Calculated properties

Task: estimate the PBEsol result for Pb substituting for Al in Cu7Al (space group Fm-3m) (1 in 4).
Answer: substitution energy 2.05 eV

Q: What does PET-MAD-S 1.6 (machine-learned potential) give for ZrTa5Ru6 (space group #10)?
A: The formation energy is -0.42 eV/atom.

Q: What does HSE06 give for a platinum dopant on a zinc site in wurtzite-stannite Cu2ZnSiS4 (1 in every 4 substituted) (remark: doubtful: it includes the strain energy of another functional's geometry)?
A: The substitution energy is 2.75 eV.

Q: What does HSE06 give for a neutral silicon monovacancy (site 5 of 5) in Sn3Ge4Si5 (space group #6) (24 atoms/cell)?
A: The computed gap between filled and empty levels is 0.000 eV.

Q: What does r2SCAN+rVV10 give for a chlorine dopant on a sulfur site in Nb2W2STe7 (space group #156) (1 in every 4 substituted)?
A: The density of states within about 0.4 eV of the Fermi level is 0.478 states/eV per atom.

Task: estimate the PBEsol result for the (1 0 0) facet of NiBi (space group #63) (3.7 Å thick).
Answer: work function 4.28 eV

Q: What does HSE06 give for K2CuO2 (space group #139) (remark: doubtful: the run may have ended in a false, metastable or unconverged electronic or spin state)?
A: The largest spin moment on one atom is 0.350 μB.

Q: What does HSE06 give for a fluorine dopant on a chlorine site (1-fold site) in Rb2PdHg2Cl8 (space group #12) (1 in every 16 substituted)?
A: The lattice constant a is 11.64 Å, the lattice constant b is 7.085 Å, the lattice constant c is 10.10 Å, the mean distance from the doped site to its nearest neighbour is 2.007 Å and the change in volume per atom is -0.830 %.